We ran rev-vdW-DF2 on Al(iPr-amd)I adsorbed on Al/Cu-terminated η2-CuAl(001) (axes b < c < a) (iPr-amd: N,N'-diisopropylacetamidinate) and found that its adsorbate Al–N bond length is 1.96 Å, its max. C-N bond length (adsorbate) is 1.58 Å and its adsorbate Al–I bond length is 2.56 Å.